First-principles data

r2SCAN ΔSCF gives substitutional Ta on the Hf site in monoclinic HfO2 in No. 14 (charge +1, atom: Hf with 7 O at 2.04 to 2.22 Å, 3.9 Å from the defect) (remark: such values missed their lab check, which had only other elements; the frozen core may make Hf's shifts 10 to 20% too large) a Hf 4f binding energy shift with respect to the pristine bulk of 0.28 eV, an initial-state component of the hafnium 4f XPS chemical shift, referenced to the defect-free host of 0.29 eV and a final-state term of the Hf 4f CLS (referenced to the defect-free bulk) of -0.01 eV.
r2SCAN ΔSCF on HSE06 geometries predicts that a Hf atom (bonded to 6 O at 2.07 to 2.33 Å; 2.0 Å from the defect's centre; 1.4 Å into the monoclinic HfO2 from the interface) at an O vacancy (charge 0; 1.5 Å into the monoclinic HfO2 from the interface) in a stack of m-HfO2(001)/a-SiO2 heterostructure (remark: atoms' shifts narrowly missed their lab check; one small model of the interface; the frozen core made Hf's shifts 21% too large in test molecules) has a Hf 4f binding energy shift with respect to the same atom without the defect of -0.51 eV.
LAK ΔSCF on r2SCAN geometries gives a Hf atom (bonded to 6 O at 2.06 to 2.33 Å and 1 N at 2.44 Å; 3.4 Å from the defect's centre; 3.4 Å into the amorphous HfO2 from the electrode's outer plane) at C on O's site (in the electrode's outer plane) in a stack of TiN(001)/a-HfO2/TiN(001) stack with 5.2 extra O atoms per nm² (remark: atoms' shifts narrowly missed their lab check; one small model of the interface; the stack has a lower, rebuilt form; includes a wider rearrangement of the stack; atoms move off their sites; the frozen core made Hf's shifts 21% too large in test molecules) a Hf 4f binding energy shift with respect to the same atom without the defect of -0.10 eV.